Task: estimate the LDA result for Tl3I2Br [P-6m2].
Answer: ΔHf -0.90 eV per atom

Q: What does SevenNet-l3i5 (machine-learned potential) give for RuMoCN [P3m1, trigonal]?
A: The ΔHf is 0.13 eV per atom.

Task: estimate the PBE result for Nb6WC2As5 [P3m1, trigonal] (remark: doubtful: it includes the strain energy of another functional's geometry).
Answer: ΔHf -0.36 eV per atom

Task: estimate the PBE result for Ge4Sn [C2/m, monoclinic] (remark: doubtful: it includes the strain energy of another functional's geometry).
Answer: ΔHf 0.05 eV per atom

Task: estimate the LDA result for NaScZn4P4 [P2/m, monoclinic].
Answer: ΔHf -0.51 eV per atom

Task: estimate the PET-OMat-S (machine-learned potential) result for Al2Ga2PAs3 [Pm, monoclinic].
Answer: ΔHf -0.43 eV per atom

Task: estimate the PBE result for HfMo2N3 [P-3m1, trigonal].
Answer: ΔHf -0.69 eV per atom

Task: estimate the PBEsol result for TiMg [P-6m2, hexagonal].
Answer: ΔHf 0.23 eV per atom

Task: estimate the r2SCAN result for Cd2Zn3O5 [Imm2, orthorhombic].
Answer: ΔHf -1.44 eV per atom

Experiment gives BaF2 (fluorite type, Fm-3m) a formation enthalpy of -287 kcal/mol (298 K).
Q: What does PBE give for orthorhombic BaF2 (remark: doubtful: it includes the strain energy of another functional's geometry)?
A: The ΔHf is -3.86 eV per atom.

Task: estimate the r2SCAN result for Ba3HfSn2O9 [Cmmm] (remark: doubtful: it includes the strain energy of another functional's geometry).
Answer: ΔHf -2.93 eV per atom

Task: estimate the SevenNet-l3i5 (machine-learned potential) result for W3ZrSi5 [Cm, monoclinic].
Answer: ΔHf -0.31 eV per atom

Task: estimate the PBE result for GeSi3O8 [P312, trigonal] (P312 configuration, 50% heteroatomic pairs) (remark: doubtful: it includes the strain energy of another functional's geometry).
Answer: ΔHf -2.25 eV per atom

Task: estimate the PBE result for ZrTi2Si3O12 [P1, triclinic] (remark: doubtful: it includes the strain energy of another functional's geometry).
Answer: ΔHf -2.95 eV per atom

Task: estimate the PET-MAD-S 1.6 (machine-learned potential) result for W2Mo2Ge3Si5 [Pm, monoclinic].
Answer: ΔHf -0.21 eV per atom

Q: What does PW91 give for TiIrRu2Si4 [Pm, monoclinic]?
A: The ΔHf is -0.48 eV per atom.

Q: What does PET-OMat-S (machine-learned potential) give for a sheet of BiInSb2Te6?
A: The ΔHf is -0.18 eV per atom.

Task: estimate the LDA result for Ag2IBr [Imma, orthorhombic] (remark: doubtful: it includes the strain energy of another functional's geometry).
Answer: ΔHf -0.36 eV per atom

Q: What does LDA give for Tl2Ga2SSe3 [P3m1, trigonal] (remark: doubtful: it includes the strain energy of another functional's geometry)?
A: The ΔHf is -0.34 eV per atom.

Task: estimate the SevenNet-l3i5 (machine-learned potential) result for HfGeTe4 [Cmc21].
Answer: ΔHf -0.48 eV per atom

Q: What does PET-OMat-S (machine-learned potential) give for Ga4NPAs2 [P-42m] (Imm2 order with 100% unlike pairs)?
A: The ΔHf is -0.23 eV per atom.

Q: What does LDA give for RuB4 [Pnnm]?
A: The ΔHf is -0.01 eV per atom.

Q: What does PBE give for SmCuGa3 [I-4m2, tetragonal]?
A: The ΔHf is -0.44 eV per atom.

Q: What does PBEsol give for PbSnGe2 [P-4m2, tetragonal]?
A: The ΔHf is 0.15 eV per atom.